First-principles data

1. Mn3FeRu2As3 in Amm2: PBE magnetic moment per atom 1.36 μ_B/atom
2. MoOSe in P2<sub>1</sub>3, In substitutional on Mo, In doping level: 25%: PW91 density of states within about 0.4 eV of the Fermi energy 0.618 states/eV per atom
3. (100) MoGeSi surface in Pmn2<sub>1</sub>, thickness t = 8.4 Å: LDA electron work function 4.88 eV
4. Sr<sub>6</sub>GaN<sub>5</sub> in P6<sub>3</sub>/mcm: r2SCAN ΔH<sub>f</sub> -0.77 eV atom⁻¹
5. SnPS<sub>3</sub> in R-3: rev-vdW-DF2 (remark: doubtful: differences from other cells or methods may come from unequal k-meshes, smearings or other settings) effective mass of electrons 0.38 m_0
6. (110) BeZnO<sub>2</sub> surface in I-42d, thickness t = 4.6 Å: PBE average nearest-neighbor distance 1.652 Å, film thickness (nucleus to nucleus) 3.366 Å, shortest interatomic contact 1.540 Å
7. (110) chalcopyrite ZnSnAs<sub>2</sub> surface in I-42d, thickness t = 8.3 Å: WC electron affinity (EA) 4.43 eV
8. rhombohedral lead manganese iodide (PbMnI4) in R-3m, Br_I (next to 3 Mn), 1 out of 16: PBE+D3(BJ) substitutional energy -0.24 eV
9. In<sub>2</sub>GaAlO<sub>6</sub> in Cm, Cd substitutional on In (4-fold site), 1 out of 6: r2SCAN net spin magnetisation per cell 1 Bohr magnetons, maximum local spin moment 0.171 Bohr magnetons
10. Fe3Co in Pmma, (100) surface, 5.9 Å film: LDA magnetic moment per atom 2.38 μ_B/atom
11. FeCoC<sub>2</sub>O<sub>6</sub> in R-3, Cr substitutional on Co, 1 out of 4: LDA net spin magnetisation per cell 27 Bohr magnetons, maximum local spin moment 3.553 Bohr magnetons
12. (100) CoNiB<sub>2</sub> surface in C2/m, thickness t = 10.8 Å: PBEsol electron work function 5.18 eV